amorphous 2:3:1 indium-gallium-zinc oxide, O atom (bonded to 3 Ga at 1.85 to 1.91 Å), quenched, defect-free, sample ID 5 by r2SCAN with semicore states (remark: such values missed their lab check; a learned potential made the glass) → nuclear quadrupole coupling constant C_Q of ¹⁷O 4.88 MHz